{"formula": "orthorhombic PdBaS2", "sg": "No. 63", "case": "promethium at the palladium position", "xc": "r2SCAN+rVV10 with HSE06 band edges", "remark": "further charges may be stable", "number of unpaired non-4f electrons (q = +1)": 0.00, "number of unpaired non-4f electrons (q = 0)": 1}